Crystal, Space group, System, Theory, Remark, Result
amorphous SiO2 with 4.1×10¹⁴ OH/cm², -, "reaction O-[C2H6ClSi]* + MoCl5 → O-MoCl4* + [C2H6ClSi]Cl at a full inhibitor layer of dichlorodimethylsilane (bound by SiMe2Cl2 + H* → SiC2H6Cl* + HCl; 2.8 per nm²), less one molecule per cell,, supercell area of 1.45 nm²", HSE06-D3(BJ)//r2SCAN+rVV10, "not checked against measurements; from a constrained structure, not a true saddle; one patch of a glass that a learned potential made; the slab has a lower form; the true top may be higher", transition-state energy (relative to the separated reactants) 0.48 eV; activation barrier (from the adsorbed state) 1.33 eV
monoclinic indium gallium zinc oxide (InGaZnO4), #10, "point defect Se_O, with an ordered cation distribution, O site with local environment 2 Ga + 2 Zn, mean neighbour distance 2.03 Å, net spin moment 1 μB when the charge is +1 and 0 μB when it is 0, in a metastable geometry when it is 0", HISS + one-dimensional multiphonon theory with HSE06 coupling, "one charge is never the lowest (negative U); depends on where the coupling is taken; such values missed their lab check badly, and real capture can be far faster", direct multiphonon capture cross-section at 300 K (hole capture at charge 0) 1.9e-17 cm²
H/Si(001)-(2×1) with unrebonded SB-type steps, -, "reaction Si3H8(g) + H* → SiH3* + Si2H6(g) (exchange with a surface group; the molecule's Si atom gives one of its own H atoms to the leaving group, and takes the surface's) at a surface Si atom at a step's edge, surface supercell of 4.73 nm²", transition-state theory on HSE06-D3(BJ)//r2SCAN+rVV10, not checked against measurements, "log10 of the rate of crossing the barrier in s⁻¹ (from the gas at 1 Torr, per free site, 400 °C) -7.5; log10 of the rate of crossing the barrier in s⁻¹ (from the gas at 1 Torr, per free site, 600 °C) -5.4; log10 of the rate of crossing the barrier in s⁻¹ (from the gas at 1 Torr, per free site, 800 °C) -4.1; log10 of the rate of crossing the barrier in s⁻¹ (from the gas at 1 Torr, per free site, 1000 °C) -3.2; log10 of the rate constant of crossing the barrier in s⁻¹ (from the adsorbed state, 400 °C) 0.5; log10 of the rate constant of crossing the barrier in s⁻¹ (from the adsorbed state, 600 °C) 3.2"
amorphous In-Ga-Zn oxide (In:Ga:Zn = 1:2:1), -, "O vacancy (charge +1; the missing O was bonded to 1 Ga and 3 Zn; nearest metals Zn at 1.8 Å, Zn at 1.8 Å, Zn at 2.1 Å, Ga at 2.7 Å and In at 3.5 Å)", HSE06 hybrid DFT, not checked against measurements; a learned potential made the glass; it may ionize in a larger cell, energy relative to the mean of the two neighbouring charge states (positive if this form is never stable) 0.65 eV
hexagonal AgMgY, #189, crystal structure from r2SCAN, PBEsol + Boltzmann transport with a constant mean free path, the same calculation in r2SCAN missed its lab check; so anisotropic that a polycrystal's value can lie far from the mean, ordinary weak-field Hall coefficient at 295 K (negative if electron-like) (field along a) 2.18 ×10⁻¹⁰ m³/C; ordinary weak-field Hall coefficient at 295 K (negative if electron-like) (field along c) 10.4 ×10⁻¹⁰ m³/C; ordinary weak-field Hall coefficient at 295 K (negative if electron-like) (averaged over directions) 4.93 ×10⁻¹⁰ m³/C
"Si3N4 (amorphous, 4.3 NH2 + 4.3 NH per nm²)", -, "intact adsorbed Si2Cl6, coverage = 0.86/nm2", r2SCAN on r2SCAN+rVV10 geometries, "one small patch, and a learned potential made the glass; the surface is metastable, as it has a lower form", shift of the vacuum level by the adsorbate (relative to the adsorbate-free surface) 1.60 eV
tetragonal (P42/nmc) Hf0.5Zr0.5O2 with Lu on 12.5% of the cation sites and Ta on 12.5% of the cation sites, -, "stress-free, one quasi-random Hf12Zr12Lu4Ta4O64 cell", r2SCAN+rVV10, not checked against measurements, shortest edge of the pseudocubic cell 5.079 Å; middle edge of the pseudocubic cell 5.091 Å; longest edge of the pseudocubic cell 5.180 Å
the reaction acac* + NH3* → Hacac* + NH2* on Ru(0001), -, "Hacac: acetylacetone (enol), acac: acetylacetonate", harmonic transition-state theory on optB88-vdW//rev-vdW-DF2, the same calculation in rev-vdW-DF2 missed its lab check on barriers, "log10 of the backward rate constant in s⁻¹ (300 °C, per site at unit coverages) 7.9"
"H/In0.25Ga0.75N(0001), with the reaction site excluded from the H coverage", -, "reaction CH3* + H* → CH4(g) (recombinative desorption) at two neighbouring top atoms (Ga-CH3 and Ga-H), three-quarters of the surface atoms H-terminated, A = 1.11 nm² per cell", r2SCAN+rVV10, this method missed its lab check on barriers; one random arrangement of the alloy, activation barrier 2.46 eV; reverse barrier (from the adsorbed products) 0.65 eV
AlHMe2 adsorbed on bare W(110), -, "adsorbed without dissociation, 0.88/nm²", rev-vdW-DF2, "at best metastable, as a reacted form is lower in r2SCAN+rVV10", shortest bond from adsorbate Al to surface W 2.70 Å
Al–CH3 scission step Al[MeC(NMe)2](CH3)* → Al[MeC(NMe)2]* + CH3* on CoAl(110) (Al/Co-terminated), -, "Me-amd: N,N'-dimethylacetamidinate", rev-vdW-DF2, -, Al-C distance in the transition state (breaking bond) 2.36 Å; magnitude of the transition state's imaginary frequency (rigid slab) 24 cm-1; net Bader charge on the adsorbate in the transition state 0.65 e; zero-point correction to the forward barrier -0.02 eV
amorphous In-Ga oxide (In:Ga = 1:1), -, "H atom (of a hydroxyl; nearest O at 1.038 and 1.46 Å; its O has Ga at 1.86 Å (which has 4 O), In at 2.14 Å (5 O)) at interstitial H (charge +1; as a hydroxyl; nearest metals Ga at 2.4 Å, In at 2.7 Å, Ga at 2.8 Å, In at 2.9 Å and In at 3.1 Å)", r2SCAN meta-GGA, "such values missed their lab check, which had only other elements; a learned potential made the glass; includes a lasting rearrangement of the glass", quadrupole coupling C_Q of ²H 0.123 MHz; field-gradient asymmetry η 0.15
complex of Al(C2H5)2Cl with SiH2ClCH2CH3 formed when Al(C2H5)3 and SiH2Cl2 exchange ligands in the gas phase, -, spin singlet, ωB97M-V//ωB97X-D3(BJ), not checked against measurements, enthalpy at 298 K relative to the separated reactants -140.0 kJ/mol
single Mg atom on free-standing graphene with a C monovacancy whose 3 edge atoms are substituted by N, -, at its adsorption site, r2SCAN+rVV10, -, Bader charge of Mg 1.26 e; Hirshfeld moment of Mg 0.51 μB; net spin moment 0.78 μB; shortest Mg-N distance 1.99 Å
amorphous Al2O3 with 7.2 OH per nm², -, "reaction Ru(tmm)(CO)3 → Ru(tmm)(CO)2* + CO (Ru(tmm)(CO)3 = tricarbonyl(trimethylenemethane)ruthenium) at a full inhibitor layer of acetic acid (bound by AcOH + OH* → C2H3O2* + H2O; 5.4 per nm²), less one molecule per cell,, 1.11 nm² cell, gas at 10 Pa", transition-state theory on ωB97M-V//r2SCAN+rVV10, "not checked against measurements; from a constrained structure, not a true saddle; one patch of a glass that a learned potential made; the final products' energy is unknown; the reference layer relaxed to a lower form; the slab has a lower form; with estimated vibrations", "log10 of the net rate per site in s⁻¹, ignoring competing reactions (150 °C) -29.8; log10 of the net rate per site in s⁻¹, ignoring competing reactions (250 °C) -24.1; log10 of the net rate per site in s⁻¹, ignoring competing reactions (350 °C) -20.3"
CH3CH2CHC(ads) → CH3CHCHC(ads) + H(ads) on Si-terminated Mo3Si(110), -, -, rev-vdW-DF2, -, C-H distance in the transition state (breaking bond) 1.64 Å; magnitude of the transition state's imaginary frequency (rigid slab) 964 cm-1; net Bader charge on the adsorbate in the transition state -1.38 e; zero-point correction to the forward barrier -0.16 eV
Ti(CH3)2Cl2* + H* → Ti(CH3)Cl2* + CH4* over the Al-terminated γ-TiAl (110) surface, -, -, optB88-vdW//rev-vdW-DF2, the same calculation in rev-vdW-DF2 missed its lab check, activation barrier from the separately adsorbed reactants 1.50 eV
cubic ceric oxide (CeO2), #225, "fluorite lattice, pulled along [110], free to deform laterally and in shear", DFT (PBEsol), not checked against measurements; in r2SCAN an instability sets in before the peak, engineering tensile strain at the peak stress 27.5 %
gas-phase ion-pair formation e⁻ + SiMe3(OH) → SiMe3⁺ + OH⁻ + e⁻, -, -, ωB97M-V//ωB97X-D3(BJ), not checked against measurements, thermochemical threshold energy at 0 K 9.99 eV
"unimolecular decomposition of the isolated, weakly bound MoO2Cl2(AsH3)⁻ complex to MoOCl2(AsH3)⁻ and atomic O", -, -, ωB97M-V//ωB97X-D3(BJ), not checked against measurements, dissociation energy at 0 K 6.27 eV
rhombohedral SnLiS2, #166, crystal structure from r2SCAN, HSE06 + Boltzmann transport with a constant mean free path, not checked against measurements; the lattice has imaginary phonons at 295 K in one or more functionals, "transverse orbital magnetoresistance Δρ/ρ (averaged over three axes, with field times mean free path at 100 T nm) 0.25 %; transverse orbital magnetoresistance Δρ/ρ (averaged over three axes, with field times mean free path at 1000 T nm) 17 %; longitudinal orbital magnetoresistance Δρ/ρ (averaged over three axes, with field times mean free path at 100 T nm) 0.20 %; longitudinal orbital magnetoresistance Δρ/ρ (averaged over three axes, with field times mean free path at 1000 T nm) 13 %"
solid Ga(MeCN)Cl3, -, "molecular crystal, space group P21/c", r2SCAN-D4//rev-vdW-DF2, "the same calculation in rev-vdW-DF2 missed its lab check on differences between like compounds; melting and decomposition are ignored; this method overstates metal-organics' vapor pressures, on average over tenfold", log10 of the vapor pressure in Pa (25 °C) -4.0; log10 of the vapor pressure in Pa (125 °C) 0.8; log10 of the vapor pressure in Pa (175 °C) 2.3; log10 of the vapor pressure in Pa (225 °C) 3.6; sublimation temperature at a vapor pressure of 1 Torr 441 K
amorphous indium-zinc oxide (1:5 In:Zn), -, "Zn atom (bonded to 5 O; 3.85 Å from the defect) at an O vacancy (charge +2; the missing O was bonded to 3 In and 2 Zn; nearest metals In at 2.5 Å, In at 2.5 Å, Zn at 2.5 Å, In at 2.6 Å and Zn at 2.7 Å)", HSE06 on r2SCAN geometries, such values missed their lab check; a learned potential made the glass, quadrupole coupling C_Q of ⁶⁷Zn 28.5 MHz
dissociation of adsorbed BF3 into adsorbed BF2 and F on Rh(211), -, -, optB88-vdW//rev-vdW-DF2, the same calculation in rev-vdW-DF2 missed its lab check, activation barrier from the adsorbed reactant 0.67 eV; energy of the transition state relative to the gas-phase reactant 0.34 eV
a free-standing (011) film of 8 cation layers cut from polar orthorhombic (Pca21) ZrO2, -, "polar axis c, at +1.5% biaxial strain, bare, faces named by its polarization as cut", one-shot HSE06 on r2SCAN+rVV10 orbitals and geometries, "not checked against measurements; the film left that phase as it relaxed, and what it became depends on the search; the k-mesh can miss a band edge", ionisation energy (polarization's positive face) 7.05 eV; ionisation energy (polarization's negative face) 7.04 eV; electron affinity (polarization's positive face) 1.63 eV; electron affinity (polarization's negative face) 1.62 eV; calculated band gap (counting any surface states) 5.42 eV
pair of neutral K and Sr atoms in vacuum, -, lowest-lying electronic state obtained, scalar-relativistic r2SCAN, -, highest occupied orbital energy (0.6 Å apart) -2.68 eV; highest occupied orbital energy (0.7 Å apart) -2.68 eV; highest occupied orbital energy (0.8 Å apart) -2.56 eV; highest occupied orbital energy (0.9 Å apart) -2.94 eV; highest occupied orbital energy (1 Å apart) -3.79 eV; highest occupied orbital energy (1.1 Å apart) -3.18 eV
a free-standing (001) film of 8 cation layers cut from tetragonal (P42/nmc) HfO2, -, "indexed on a 3.6 × 3.6 × 5.2 Å cell, with 2 H2O taken up on each face per 25 Å² cell", HSE06 on r2SCAN+rVV10 geometries, not checked against measurements; it may have no barrier to the lower form; sensitive to the arrangement of H; only metastable, "magnitude of the difference between its faces' vacuum levels 0.00 eV; change in ionisation energy from the bare film (from the bulk band edge, mean of both faces) -1.63 eV"
3C-SiC, F-43m, "Al on Si's site, in its lowest form at each charge", HSE06 hybrid DFT, not checked against measurements, "isotropic principal value of the elastic dipole (positive if it expands the crystal) (charge -1, Fermi level at the valence band top) 5.5 eV"
Σ43 (335)[1-10] symmetric tilt grain boundary in bcc Ta, -, -, LAK + Landauer transport, the same calculation in r2SCAN missed its lab check; a lower structure may exist; may depend on the cell's size, specific resistance 0.602 fΩ m²; mean electron reflection probability 49.6 %; Landauer conductance per area 0.8250 ×10¹⁵ S/m²
"Mo(110), with half a layer of O in threefold hollows (2×1)", -, "surface Mo atom (bonded to O, H and 10 Mo, and to N of the adsorbate; 1.1 Å below the adsorbate-free surface's top heavy atom) beside the adsorbed product of the step N2H4 → NHNH2* + H* (N2H4 dissociates at a bond to H), coverage 0.89 per nm²", PBEsol ΔSCF on r2SCAN+rVV10 geometries, the product may have lower forms, "core-level Mo 3d5/2 binding energy (from the Fermi level, calibrated to one measured line) 228.18 eV; core-level Mo 3d5/2 binding-energy shift (relative to the substrate's own line) 0.28 eV"
Sb(NMe2)3 adsorbed on bare Cu(111), -, "coverage 1.14 per nm², intact", vdW-DF2, -, shortest bond from adsorbate Sb to surface Cu 2.71 Å
otherwise H-covered Si(001)-2×1, -, "reaction GeH3* → GeH* + H2(g) (elimination from an adsorbed fragment; the group's H leaves with one of its own H atoms) at the two atoms of one dimer (Ge-GeH3 and Ge-H), 2.36 nm² cell", r2SCAN+rVV10, not checked against measurements; a lower path may exist, activation barrier 1.84 eV; reverse barrier (from the adsorbed products) 0.45 eV